Calculated properties

## single W adatom on Ir(111) covered by one pseudomorphic Cu layer
r²SCAN+rVV10 results
remark: not checked against measurements; the adatom is metastable, as it's lower once it enters or rearranges the surface; it may sink or react before it hops; it's partly embedded in the top layer; the added element's arrangement is assumed
activation energy for adatom hopping along the easiest direction: 1.784 eV
E_a for exchange with a surface atom: 0.192 eV

## Al(CH₃O)(CH₃)₂* → Al(CH₃)₂* + CH₃O* on D0₂₃ ZrAl₃(110) (Al-terminated)
harmonic transition-state theory on RPBE//rev-vdW-DF2 results
log₁₀ of the forward rate constant k_f (s⁻¹) at 200 °C: 6.4
log₁₀ of the forward rate constant k_f (s⁻¹) at 300 °C: 7.5
log₁₀ of the forward rate constant k_f (s⁻¹) at 400 °C: 8.2
log10(k_rev/s⁻¹) at 300 °C, per site at unit coverages: 7.8
log10 of the probability of reaction per surface impingement from the gas at 300 °C: -3.4

## Zr(NMe2)4 adsorbed on fluorinated anatase TiO2(101), with 5.2 terminal F and 5.2 bridging F per nm², coverage 0.86 per nm², intact
r²SCAN+rVV10 results
remark: the gap nearly closes, so it's sensitive to the cell and method; at best metastable, as a reacted form is lower in r2SCAN+rVV10
total Bader charge summed over the adsorbate atoms, net of nuclear charge: 0.96 e
adsorption-induced vacuum level shift: -2.52 eV
size of the Hirshfeld-partitioned spin moment on the adsorbed species: 0.99 Bohr magnetons

## non-crystalline Zr₂Al₂O₇, reaction Zr-O + H2 → Zr-H + H-O of one molecule with one Zr-O bond, at one 2.12 Å bond picked for a low transition state, with the attacked Zr bonded to 6 O, and the leaving O to 2 Al and 1 Zr at angles of 108° and 130° to the bond, with the molecule beside it, before it reacts
r²SCAN+rVV10 results
remark: a learned potential made the glass
Zr–O distance for the scissile bond (attacked to departing atom): 2.12 Å
Zr–H distance (attacked atom to the molecule's attacking atom): 2.44 Å
H–H separation between the attacking and transferring atoms of the molecule: 0.76 Å
interatomic distance between the departing O and the migrating H: 2.30 Å

## polar orthorhombic (Pca21) Hf0.5Zr0.5O2 with Mg on 6.25% of the cation sites and W on 6.25% of the cation sites, stress-free, one quasi-random Hf14Zr14Mg2W2O64 cell, uniform polarization reversal with the polar and spacer layers swapping roles
DFT (PBEsol) results
remark: not checked against measurements
E_reversed − E_initial (dopants fixed in place): 3.5 meV per formula unit
c-axis spontaneous polarization, half the polarization change on switching: 53.6 μC/cm2

## tetragonal MgF₂, interstitial ruthenium (Ruᵢ)
HSE06 hybrid DFT results
remark: a lower state may be missing; a further charge may be stable; the carriers may be the host's own; a charge may not be stable; this method missed its lab check
most positive stable charge: 4 e

## monoclinic HfO₂ in P2₁/c, missing oxygen atom next to a carbon-on-oxygen substitution (V_O–C_O), O sites: CN = 4 to Hf, d_avg = 2.20 Å, and CN = 3 to Hf, d_avg = 2.08 Å, M = 0 μB (q = +2), 1 μB (q = +1), metastable at q = +1
DD-r²SCAN results
remark: it has rearranged away from the named sites; one charge is never the lowest (negative U)
ΔQ in the one-dimensional configuration coordinate diagram (+2/+1): 5.16 amu^½ Å
max. atomic displacement, +2/+1: 0.69 Å

## interstitial H in amorphous In-W oxide (In:W = 14:1), charge -1, as a hydroxyl whose O is bonded to In at 2.18 Å, In at 2.20 Å, In at 2.63 Å, with the next O 1.73 Å from H
r2SCAN meta-GGA results
remark: a learned potential made the glass; this method's wavenumbers just missed their lab check
harmonic O–H bond-stretching wavenumber: 3231 cm-1
bond length d(O-H): 0.988 Å
H Bader charge: 0.60 e

## an extra Ru atom in amorphous MgAl2O4, mean over cells' lowest sites
PBEsol on r²SCAN geometries results
remark: not checked against measurements; a learned potential made the glass
(+4/+3) charge transition level above the VBM: 0.32 eV
(+3/+2) charge transition level above the VBM: 0.89 eV
(+2/0) charge transition level above the VBM: 1.82 eV
(0/-1) charge transition level above the VBM: 3.33 eV

## transition state for the gas-phase silylation reaction NiCl₂ + SiH₂Cl₂ → Ni(SiHCl₂)Cl + HCl, triplet channel
ωB97X-D3(BJ) results
imaginary frequency ν‡ (absolute value): 511 cm-1
length of the additional Ni-Cl bond between the two reactants: 2.47 Å
Mayer bond order of the additional Ni–Cl bond between the two reactants: 0.36
length of the additional Ni-H bond between the two reactants: 1.81 Å
Mayer bond order of the additional Ni–H bond between the two reactants: 0.18
net Hirshfeld charge on the first reactant moiety: -0.15 e

## gas-phase ligand-exchange reaction SiH₂I₂ + SiF₄ → SiHFI₂ + SiHF₃
ωB97X-D3(BJ) results
entropy of the singlet transition state relative to the separated reactants at 298 K and 1 bar: -157.0 J/(mol K)
zero-point energy of the singlet transition state relative to the separated reactants: 5.3 kJ mol⁻¹

## N-substituted o-Hf₀.₅Zr₀.₅O₂ (Pca2₁, polar) with N on 3.12% of anion sites and compensating vacancies on 1.56% of O sites, (001) epitaxial film, biaxial strain of 0%, alloy modelled by one Hf₁₆Zr₁₆O₆₁N₂ SQS, spatially uniform switching where the spacer layers turn polar and the polar layers turn into spacers
HSE06 on r²SCAN+rVV10 geometries results
calculated band gap (at the transition state): 4.45 eV

## gas-phase dissociative ionization e⁻ + Cu(nacnac)(PF3) → Cu(PF3)⁺ + nacnac + 2 e⁻, nacnac: N,N'-dimethyl-2,4-pentanediiminato
ωB97M-V//ωB97X-D3(BJ) results
remark: not checked against measurements
reaction threshold energy from thermochemistry at 0 K: 10.79 eV

## H interstitial in amorphous In-Sn-Zn-O (In:Sn:Zn = 4:1:1), mean over 3 sites with 2 In around the hydroxyl's O
HSE06 hybrid DFT results
remark: a learned potential made the glass; not checked against measurements
lowest barrier for a single proton hop to another O in the +1 charge state: 0.61 eV

## the aqueous cleavage of the Si-Si bond of SiF3-SiH2CH3 (a cluster model of carbon-doped silicon) by OH⁻, 3 further explicit waters, etchant at 1 mol/L, associative path
ωB97M-V/C-PCM//B3LYP-D4 results
remark: this method missed its lab check
Gibbs free energy barrier at 25 °C (largest rise from the reactants or any preceding minimum): 90.2 kJ mol⁻¹
decadic logarithm of the Eyring–Polanyi rate per bond in s⁻¹ at 25 °C with etchant at 1 mol dm⁻³: -3.0

## c-Si, substitutional sulfur atom next to a substitutional sulfur atom (S_Si–S_Si), charge +1, spin 1/2, about D3d symmetry, nucleus: S with 3 Si at 2.29 to 2.30 Å, part of the defect, 2.29 Å from the atom with the most spin, mean of 2 alike
r²SCAN on HSE06 geometries results
remark: probably depends on the cell's size; sensitive to the k-mesh
C_Q(³³S): 27.9 MHz
Voronoi atomic spin population ρ: 0.019 electrons

## an O vacancy near the interface of amorphous ZrO2 on amorphous SiO2, 0.6 Å into the amorphous ZrO2 from interface 2, at a site bonded to 1 Si + 2 Zr
r2SCAN meta-GGA results
remark: one site in one model; one charge is only metastable; the glass itself may hold the carrier; includes a wider rearrangement of the stack; not converged with the cell's size; the same calculation in HSE06 missed its lab check
E_t − E_v (-1/-2), a-ZrO₂: 4.14 eV

## SiO₂ (amorphous, surface OH: 4.1 nm⁻²), band of the bend of OH bonded to Mo and Si (one mode per cell) at the reacting site before the step O-H* + O-MoOCl3* → (O)2MoOCl2* + HCl (earlier: MoOCl4 binds at O-H and loses Cl as HCl), lateral cell size 1.5 nm²
DFT (PBEsol) results
remark: not checked against measurements; one small patch, and a learned potential made the glass; rough, from few k-points
infrared intensity per cell, sum of the two in-plane polarizations: 95 km/mol

## heavily rhenium-doped ZnO (P63mc, 2.78% of the zinc replaced, 1.2×10²¹ dopant atoms/cm³), dopants neutral and periodically arranged, cell fixed at undoped r2SCAN, Wyckoff site symmetry 1, no SOC
TASK on r²SCAN geometries results
remark: not checked against measurements; another form is close in energy, and other methods may prefer it
calculated mean energy of the 2nd-lowest majority-channel Re d in-gap level relative to the valence band top: 1.18 eV
calculated bottom of the second-lowest majority-spin Re d level in the gap (above the valence band edge): 0.78 eV
calculated top of the second-lowest majority-spin Re d level in the gap (above the valence band edge): 1.33 eV
occupancy of the second-lowest-lying majority-spin Re d gap state: 100 %
share on Re of the second-lowest majority-spin Re d level in the gap: 55 %

## the product complex of the gas-phase abstraction Pt(CH3)2(CO)2 + O → Pt(CH2)(CH3)(CO)2 + OH, triplet
r²SCAN-D4//ωB97X-D3(BJ) results
remark: not checked against measurements
H − H(separated reactants) at 298 K: -96.5 kJ mol⁻¹

## 3-atom Mn cluster on TiN(111) capped by 1 ML F occupying the N sites of the following layer
r²SCAN+rVV10 results
remark: an idealized termination; this method missed its lab check; reactions weren't searched for, so a lower one may exist
energy of the configuration with broken surface bonds relative to the lowest-energy intact one: -0.98 eV

## gas-phase proton-transfer reaction PtClI(CO)₂ + HI → PtI₂(CO)₂ + HCl
transition-state theory with Eckart tunneling on PW6B95-D3(BJ)//ωB97X-D3(BJ) results
remark: the same calculation in ωB97M-V missed its lab check on rates
log10(k_∞/cm³ molecule⁻¹ s⁻¹) at 100 °C: -19.8
log10(k_∞/cm³ molecule⁻¹ s⁻¹) at 200 °C: -18.6
log10(k_∞/cm³ molecule⁻¹ s⁻¹) at 300 °C: -17.7
log10(k_∞/cm³ molecule⁻¹ s⁻¹) at 400 °C: -17.1

## AlPt in P2₁3, free-standing (100) slab, 1.22 nm thick,, thickness 10 atomic layers, each face terminated by Al and Pt and cut 0.92 Å above the subsurface Al/Pt layer, ordered H adatoms on the top face only, areal density 4.2 nm⁻²
RPBE on rescaled r²SCAN geometries results
DOS at E_F per conductor atom: 0.244 states/(eV atom)

## pristine β-Ga₂O₃(010), reaction GaCl3(NMe3)2* + 3 H* (on O) → Ga vacancy holding 3 H + GaCl3(NMe3)2(g) at a top Ga atom (originally bonded to 3 O), lateral cell area of 1.37 nm²
rev-vdW-DF2//r²SCAN+rVV10 results
remark: not checked against measurements; a state may be metastable; the surface is metastable, as it has a lower form
energy change on desorption of the etch product: 1.95 eV

## Co2Si in Pnma, randomly placed Si vacancies, 12.0 per 100 lattice sites, or 36% of the Si sites, begun with parallel moments
DFT (PBEsol) results
remark: the lattice partly rebuilt itself on relaxing; a cell changed shape, which a film might not allow; not fully relaxed
typical spacing from one silicon atom to the closest other silicon atom: 2.97 Å
typical distance d(Si–Co) to the closest Co atom: 2.24 Å
typical spacing from one cobalt atom to the closest other cobalt atom: 2.34 Å

## TiAl₂ in Cmmm, missing titanium atom next to interstitial carbon (V_Ti–Cᵢ), cell chosen so that a < b
DFT (PBEsol) results
remark: not checked against measurements
formation energy relative to the most stable C site in the extreme Al-rich limit, where a native defect has zero formation energy: 0.66 eV
formation energy relative to the most stable C site in the extreme Ti-rich limit, where a native defect has zero formation energy: 2.12 eV
ΔE_f relative to the most stable C site (midpoint chemical potentials): 1.39 eV

## In-Ga-Zn oxide (amorphous, 3:2:1 metal atomic ratio), O atom (bonded to 1 In and 3 Zn; 2.49 Å from the defect) at interstitial H (charge +1; as a hydroxyl; nearest metals Zn at 2.4 Å, In at 2.5 Å, Zn at 2.5 Å, Ga at 2.6 Å and Zn at 2.7 Å)
LAK on r²SCAN geometries results
remark: such values missed their lab check; a learned potential made the glass; the sign means little, as η is near 1
¹⁷O quadrupole coupling constant (C_Q): -2.21 MHz

## gas-phase ion-pair formation e⁻ + GaH2(NMe2) → GaH2⁻ + NMe2⁺ (rearranged) + e⁻
ωB97M-V//ωB97X-D3(BJ) results
remark: not checked against measurements
reaction threshold energy from thermochemistry at 0 K: 7.98 eV

## (0001) surface of β-Si₃N₄ terminated by NH₂ (6.0 nm⁻²) and NH (6.0 nm⁻²), etch step (*N)SiF3 + SF4(g) → *N(SF3) + SiF4(g) (SF4 breaking the last Si-N back bond; once the site has reacted with 2 HF; the site also has a dative bond), periodic slab with a lateral area of 1.50 nm²
HSE06-D3(BJ)//r²SCAN+rVV10 results
remark: not checked against measurements; other bonds change too; the reference surface relaxed to a lower form
overall reaction energy (isolated reactants to isolated products): 0.63 eV
E(adsorbed products) − E(separated reactants): 0.32 eV

## amorphous Ga-Zn oxide (Ga:Zn = 1:1), Ga atom (bonded to 4 O; 3.73 Å from the defect) at an O vacancy (charge 0; the missing O was bonded to 2 Ga and 1 Zn; nearest metals Ga at 1.5 Å, Ga at 1.7 Å, Ga at 3.5 Å, Ga at 3.6 Å and Zn at 3.6 Å)
r2SCAN meta-GGA results
remark: not checked against measurements; a learned potential made the glass; includes a lasting rearrangement of the glass; with the core hole its sign may differ
Ga 1s binding energy shift in the initial-state approximation, relative to the Ga mean in the pristine film: -0.35 eV
initial-state Ga 1s core-level binding energy shift relative to the same atom in the defect-free structure: -0.09 eV

## hydroxylated wurtzite ZnO(0001), with 5.6 bridging OH per nm², N atom (in C9H17N2Zr; bonded to 2 C and Zr, and to Zn of the surface; one of 2 alike) of the adsorbed product of the step O-H* + ZrCp(NMe2)3 → O-Zr(C5H5)(NMe2)2* + HNMe2, coverage 0.92 per nm²
r²SCAN on r²SCAN+rVV10 geometries results
remark: the slab has an unscreened polarization field; the product may have lower forms
atoms-in-molecules (AIM) charge on N in the ground state: -1.22 e
q_Bader(N) with the core hole (hole charge included): -1.18 e
Bader electrons gained by the adsorbate upon core-hole creation (overestimates the charge transfer): 0.25
peak-to-peak variation of the initial-state nitrogen 1s shift among like atoms: 0.07 eV

## N2H4 adsorbed on Mo(110) precovered with 1.1 PhMe per nm², 1.75 nm² cell
rev-vdW-DF2 results
d(N_ads–Mo_surf), shortest: 2.28 Å
adsorbate N–H bond length: 1.03 Å
N–N bond length in the adsorbate: 1.47 Å